At the DFT (PBEsol) level, Ag4CuIn (P3m1) shows a volume of 17 Å³/atom.
According to HSE12s, Sr3CaRh8 (Cm) (remark: doubtful: the average over energy may be far from the value at the Fermi level itself, and can even change the other way) has a DOS near E$_{F}$ (about ±0.4 eV) of 0.580 states/eV per atom.
According to DFT (PBEsol), monoclinic Ba$_{3}$Sr$_{2}$Ca (Pm) has a polycrystalline longitudinal sound velocity of 2.356 km/s, a speed of sound (shear waves, polycrystal) of 1.327 km/s and a Debye characteristic temperature from elastic data of 117.2 K.
According to HSE03, orthorhombic Pd$_{6}$MgIn (Cmmm) has a DOS near E$_{F}$ (about ±0.4 eV) of 0.416 states/eV per atom.
According to HSE06 hybrid DFT, 2H-Ag has a DOS near E$_{F}$ (about ±0.2 eV) of 0.244 states/eV per atom and an average electron speed at the Fermi level of 15.58 10⁵ m/s.
According to r2SCAN+SOC, the (11-20) surface of Sc2TeSe (P-6m2) (9.7 Å film) (remark: doubtful: it includes the strain energy of another functional's geometry) has a specific surface energy of 0.8 J m-2.
According to r2SCAN meta-GGA, Ca9Mg9Pd16Au2Si18 (Cm) (close pair) has a DOS near E$_{F}$ (about ±0.4 eV) of 0.390 states/eV per atom.
According to DFT (PBEsol), a neutral Re vacancy in LiLa2ReO6 (P21/c) (40-atom cell) (remark: doubtful: the moment doesn't fit the electron count, so bands are partly filled on this k-mesh) has a DOS near E$_{F}$ (about ±0.4 eV) of 0.400 states/eV per atom, a spin polarization ratio near the Fermi energy of 14.12 %, a net spin magnetization integrated over the cell of 0.846 μB and a largest on-site spin moment of 0.146 μB.
At the r2SCAN+SOC level, P incorporated on the Sb sublattice (site 3 of 3) in rhombohedral InGa$_{4}$As$_{2}$Sb$_{3}$ (R3m) (substituted fraction x = 1/9) shows a DOS near E$_{F}$ (about ±0.4 eV) of 0.020 states/eV per atom.
At the DFT (PBEsol) level, a thin (100)-oriented layer of CaCu$_{9}$Cd$_{2}$ (approximately 8 Å thick) (remark: doubtful) shows a DOS near E$_{F}$ (about ±0.2 eV) of 0.353 states/eV per atom.
According to r2SCAN meta-GGA, a neutral In-site vacancy (site 1 of 4) in monoclinic In$_{4}$TeS$_{3}$ (Pm) (32-atom host supercell, chemical potentials taken from the elemental phases) has an E$_{form}$ of 3.4 eV.
At the r2SCAN+SOC level, a (100)-oriented surface of tetragonal PdPtGe (P4/nmm) (film 3.8 angstroms in thickness) shows a calculated band gap E$_{g}$ of 0.0 eV.